Simulation summary

## nitrogen-incorporated SiO2 on Si(001), Si dangling bond (backed by three Si, a model of the Pb1 centre) with added H near the interface, 0.6 Å from interface 2 on the Si side
r2SCAN meta-GGA results
remark: one site in one model; a lower structure may be missing; the same calculation in HSE06 missed its lab check
Eb (positive if bound) vs. H_i at a depth of 8.6 Å in Si, at EF = Ev(Si): 2.25 eV
H binding energy referenced to an interstitial site 8.6 Å inside the Si (Fermi level at the center of the Si bandgap, positive if favorable): 2.63 eV
binding energy relative to interstitial H at a depth of 8.6 Å in the Si (positive if bound) with the Fermi level at the Si conduction band minimum: 2.50 eV